hydroxylated (-111) surface of monoclinic HfO$_2$ with 2.3 terminal OH/nm² and 2.3 bridging OH/nm², gain peak (mostly the O-H stretch of OH bonded to two Hf) in the infrared difference spectrum (after less before, reacting groups only, field normal to the surface, 20 cm-1 line width) of the step OH* + EtSH → SEt* + H2O, 1.3 nm² supercell by r2SCAN+rVV10 (remark: such values missed their lab check in r2SCAN+rVV10; the product may have lower forms) → harmonic normal-mode frequency 3782 1/cm
OH-terminated amorphous Al$_2$O$_3$ (7.2 OH nm⁻²), reaction Mo(CO)6 → Mo(CO)5* + CO at a full inhibitor layer of benzotriazole (bound by benzotriazole + OH* → C6H4N3* + H2O; 3.6 per nm²), less one molecule per cell,, 1.11 nm² surface unit cell by r2SCAN+rVV10 (remark: not checked against measurements; one patch of a glass that a learned potential made; the slab has a lower form) → ΔE‡ relative to the separated reactants 0.65 eV, transition-state energy relative to the adsorbed state 1.48 eV, energy of the adsorbed products relative to the separated reactants 0.62 eV, overall energy change of reaction from isolated reactants to isolated products 0.68 eV